DFT-r2SCAN predicts that La8Sn5Te in I-4 has a ΔHf of -1.03 eV/atom.

DFT-r2SCAN predicts that Bi4Ge3O12 in No. 220 has a ΔHf of -1.60 eV/atom.

r2SCAN0 predicts that La2O2(O2) in P21/m (no spin) has a ΔHf of -3.10 eV/atom.

r2SCAN+rVV10 predicts that Sc4SbTe3 in No. 65 has a ΔHf of -1.27 eV/atom.

DFT-r2SCAN gives In2MoO6 in No. 136 a ΔHf of -1.89 eV/atom.

r2SCAN+U predicts that Bi17W3O34 in No. 1 has a ΔHf of -1.55 eV/atom.

DFT-r2SCAN gives Hf2Ga in No. 140 a ΔHf of -0.47 eV/atom.

r2SCAN+rVV10 predicts that SnW2O8 in No. 15 has a ΔHf of -2.11 eV/atom.